DFT results

| crystal | symmetry | functional | remark | mixing enthalpy with respect to Imma ZnScAlO₄ and Imma ZnInAlO₄ [meV per atom] |
|---|---|---|---|---|
| Zn₂ScInAl₂O₈ | C2/m, No. 12 | AM05 | doubtful: it includes the strain energy of another functional's geometry | 6.532 |